crystal  space group  system  functional  remark  result  lab value
ThB12  Fm-3m  (001) surface, 7.6 Å film  r²SCAN  -  average nearest-neighbor distance ⟨dNN⟩ 1.763 Å; film thickness t from the outermost nuclear positions 5.899 Å; shortest interatomic distance d_min 1.664 Å  -
CaAg2GeO4  I-42m  N substituting for O, 1 in 16  PBEsol  -  lattice parameter a 4.932 Å; c-axis length 9.768 Å; mean distance between the dopant and the closest atom 1.832 Å; change in cell volume per atom -1.213 %  -
chalcopyrite CuGaSe2  I-42d  -  rSCAN  doubtful: it includes the strain energy of another functional's geometry  formation enthalpy -0.6 eV/atom  formation enthalpy = -316.6 kJ/mol
romarchite (tin monoxide)  -  2D form, thickness of 3 layers  r2SCAN+D3(BJ)  -  average nearest-neighbor distance ⟨dNN⟩ 2.222 Å; thickness between the outermost atoms 12.03 Å; mean interlayer distance 4.847 Å  -
NiPtSi₂(010)  Pmc2₁  11.7 Å slab  PBE  -  E_vac − EF 4.7 eV  -
ordered Mg₀.₅Hg₀.₂₅Zn₀.₂₅Se(010)  Cm  6.3 Å slab  PBEsol  -  E_vac − E_VBM 5.9 eV  -
Hf4N3  I4/mmm  neutral N vacancy (site 2 of 2), 35-atom cell  PBEsol  -  density of states within about 0.4 eV of the Fermi energy 0.483 states/eV per atom  -
MgCdHgSe3  P3m1  neutral Mg vacancy, 24-atom cell, from the pure elements  PET-OMat-S (machine-learned potential)  -  formation enthalpy 4.5 eV  -